K2GaCoO4 (Pm); PBEsol; formation enthalpy: -1.4 eV atom⁻¹
PrMn2SiGe (Cmcm); PBEsol (remark: doubtful: the run may have ended in a false, metastable or unconverged electronic or spin state); volume: 16 Å3/atom
Hg6ZnS2Se5 (R3m), +1.12% shear strain between [0001] and [1-100]; PBEsol; lowest ω_opt(Γ) (< 0 if imaginary): 14.33 cm^-1
zinc germanium nitride (ZnGeN2) (I-42d), (001) in-plane biaxial strain of -0.5%; r2SCAN; length of lattice vector a: 4.535 Å; cell parameter along the c axis: 8.803 Å; density ρ: 6.092 g/cm³; mean nearest-neighbour distance: 1.906 Å; shortest N–X distance (X in the first shell): 1.864 Å; longest N–neighbour distance in the first coordination sphere: 2.032 Å
Ba2Zn2PSbF2 (P4mm); PET-MAD-S 1.6 (machine-learned potential); lowest ω_opt(Γ) (< 0 if imaginary): 65.01 cm^-1
NiNbAl2 (P4/mmm); r2SCAN+rVV10; volume: 14 Å3/atom
Zr5VNb6 (Imm2); r2SCAN; mean nearest-neighbour (NN) distance of zirconium for a coordination number of 8: 2.977 Å
scandium tantalate (ScTaO4) (C2/m); HSE06; calculated VBM–CBM gap: 5.3 eV
Ta4AuC2As (P-6m2); PBEsol; K0: 235 GPa
CaNiZn (Imma), at the lattice parameters of CaNiAu; r2SCAN+rVV10; DOS near EF (about ±0.2 eV): 0.642 states/eV per atom
Sr2TiPtO6 (I4/m); PBEsol (remark: doubtful); static dielectric constant: 31
Fe5Ir (Cmmm); LDA; DOS near EF (about ±0.2 eV): 1.006 states/eV per atom; spin polarisation near the Fermi level: 21.02 %; maximum atom-resolved spin moment: 2.519 μB